Calculated properties

When the amorphous HfO2–Mo3V interface is calculated with r2SCAN with HSE06 band edges (remark: a learned potential made the glass; doubtful), the E_F − E_v at the interface is 4.052 eV.